Cd4HgSSe4 in Imm2, (100) surface, 6.4 Å film | PET-OMat-S (machine-learned potential) | surface energy σ: 0.27 J/m^2
rhombohedral MgY3N (10-10) surface in R-3c, 5.9 Å slab | DFT-PBEsol | surface energy σ: 1.24 J/m^2
Ag4Cu in Cmcm, (100) surface, 7.9 Å film | HSEsol (remark: doubtful: it includes the strain energy of another functional's geometry) | surface energy σ: 1.08 J/m^2
orthorhombic Au3In4Sb2 (010) surface in Immm, 7.0 Å slab | DFT-PBEsol (remark: doubtful: the cell's symmetry or starting geometry may have kept it from a lower structure) | surface energy σ: 0.57 J/m^2
rhombohedral CsTlO2 (11-20) surface in R-3m, 7.1 Å slab | WC (remark: doubtful: it includes the strain energy of another functional's geometry) | surface energy σ: 0.29 J/m^2
monoclinic IrIn (010) surface in C2/m, 6.7 Å slab | PET-MAD-S 1.6 (machine-learned potential) | surface energy σ: 1.31 J/m^2
tetragonal ScGeTe (100) surface in P4/nmm, 9.6 Å slab | r2SCAN+SOC (remark: doubtful: it includes the strain energy of another functional's geometry) | surface energy σ: 0.97 J/m^2
LiCaBi in Pnma, (100) surface, 15.4 Å film | vdW-DF-C09 (remark: doubtful: it includes the strain energy of another functional's geometry) | surface energy σ: 1.13 J/m^2
tetragonal GdAu2Si2 (100) surface in I4/mmm, 8.5 Å slab | DFT-PBEsol | surface energy σ: 1.32 J/m^2
Sc3Ga in P63/mmc, (0001) surface, 9.8 Å film | DFT-PBEsol | surface energy σ: 1.37 J/m^2
orthorhombic Sc2SbS (001) surface in Pnma, 13.1 Å slab | DFT (r2SCAN) | surface energy σ: 1.47 J/m^2
tetragonal Pt4Sn (110) surface in I4/m, 8.9 Å slab | vdW-DF2 (remark: doubtful: it includes the strain energy of another functional's geometry) | surface energy σ: 1.11 J/m^2
tetragonal SrPdP (100) surface in I41md, 10.5 Å slab | r2SCAN+SOC (remark: doubtful: it includes the strain energy of another functional's geometry) | surface energy σ: 1.10 J/m^2
Cs2PdH2 in Pnnm, (001) surface, 16.3 Å film | hybrid DFT (HSE06) | surface energy σ: 0.17 J/m^2
rhombohedral Ta2Mo5 (0001) surface in R-3m, 19.3 Å slab | r2SCAN+SOC (remark: doubtful: it includes the strain energy of another functional's geometry) | surface energy σ: 3.14 J/m^2
tetragonal HfAg (001) surface in P4/nmm, 13.1 Å slab | rev-vdW-DF2 | surface energy σ: 2.91 J/m^2
BaAuNiSn2 in P4/nmm, (100) surface, 4.7 Å film | hybrid DFT (HSE06) (remark: doubtful: it includes the strain energy of another functional's geometry) | surface energy σ: 0.65 J/m^2
tetragonal Hf4VC5 (110) surface in I4/mmm, 9.1 Å slab | hybrid DFT (HSE06) (remark: doubtful: it includes the strain energy of another functional's geometry) | surface energy σ: 1.51 J/m^2
CoPt2Ni in Pmm2, (110) surface, 8.6 Å film | EAM (force field) | surface energy σ: 2.33 J/m^2
Ag2Te3S in Cc, (010) surface, 12.0 Å film | BEEF-vdW (remark: doubtful: it includes the strain energy of another functional's geometry) | surface energy σ: 0.18 J/m^2
monoclinic K2ZrF6 (potassium fluorozirconate) in C2/c, (110) slab, 11.3 Å slab | HISS (remark: doubtful: it includes the strain energy of another functional's geometry) | surface energy σ: 0.31 J/m^2
rhombohedral Co4ZnGa3 (11-20) surface in R-3m, 8.0 Å slab | DFT (r2SCAN) (remark: doubtful: the cells may be in different spin or electronic states, so their differences needn't come from the stated change) | surface energy σ: 1.97 J/m^2
orthorhombic MgNiSi (010) surface in Pnma, 4.0 Å slab | hybrid DFT (HSE06) (remark: doubtful: it includes the strain energy of another functional's geometry) | surface energy σ: 1.35 J/m^2
monoclinic RhNiCu2 (010) surface in C2/m, 5.1 Å slab | hybrid DFT (HSE06) (remark: doubtful: it includes the strain energy of another functional's geometry) | surface energy σ: 1.41 J/m^2
tetragonal CrZn4 (110) surface in I4/m, 12.6 Å slab | DFT-PBEsol | surface energy σ: 1.13 J/m^2
monoclinic FrGaS2 (001) surface in C2/c, 5.4 Å slab | hybrid DFT (HSE06) | surface energy σ: 0.34 J/m^2
YAuSi in P-6m2, (11-20) surface, 4.3 Å film | SevenNet-0 (machine-learned potential) | surface energy σ: 1.16 J/m^2
YAuO in P4/nmm, (100) surface, 3.8 Å film | MACE-MPA-0 (machine-learned potential) | surface energy σ: 0.71 J/m^2
rhombohedral Zr4C3P (11-20) surface in R-3m, 6.7 Å slab | DFT (r2SCAN) | surface energy σ: 2.68 J/m^2
triclinic LiCl2 (100) surface in P-1, 10.5 Å slab | hybrid DFT (HSE06) (remark: doubtful: it includes the strain energy of another functional's geometry) | surface energy σ: 0.10 J/m^2
hexagonal ScRuIn (10-10) surface in P-62m, 4.4 Å slab | DFT (LDA) (remark: doubtful: it includes the strain energy of another functional's geometry) | surface energy σ: 1.58 J/m^2
Pt3Pd2Ga in C2/m, (010) surface, 4.2 Å film | hybrid DFT (HSE06) (remark: doubtful: it includes the strain energy of another functional's geometry) | surface energy σ: 1.73 J/m^2